Simulation summary

Task: estimate the GGA-PBE result for the platinum bismuth selenide Pt3Bi2Se2 in I2_13 (uniaxial [110] strain of +2%).
Answer: near-Fermi-level density of states (DOS, window half-width ≈ 0.4 eV) 0.280 states/eV per atom, strain energy 0.911 meV/atom and uniaxial tensile stress (negative in compression) 0.609 GPa

Task: estimate the GGA-PBE result for the magnesium cadmium zinc oxide MgCdZn2O4 in P-42m.
Answer: formation energy -1.59 eV/atom

Q: What does PBE+D4 give for zinc-blende indium monophosphide in F-43m ((001) biaxial strain, ε = +2%)?
A: The calculated electronic band gap is 0.41 eV.
Experimentally, unstrained InP (zincblende, F-43m) has a band gap of 1.34 eV (298 K, direct).

Task: estimate the DFT-LDA result for a sheet of ZrSnSe4 (-0.8% biaxial strain in its plane).
Answer: calculated electronic band gap 0.00 eV

Q: What does PET-OMat-S (machine-learned potential) give for Sc2AlN3 in Imm2 (remark: without LO-TO splitting)?
A: The highest optical phonon frequency at Γ is 630 cm⁻¹.

Task: estimate the GGA-PBEsol result for an atomically thin sheet of ZrPtS2Se2 (strained +3.2% along both in-plane axes).
Answer: calculated smallest valence-to-conduction band gap at the same k-point 1.092 eV

Q: What does GGA-PBEsol give for the manganese rhenium sulfide MnReS4 in P2/m?
A: The net magnetization is 0.14 Bohr magnetons per atom.

Task: estimate the HSEsol result for AlBN2 in P-6m2.
Answer: calculated electronic band gap 3.69 eV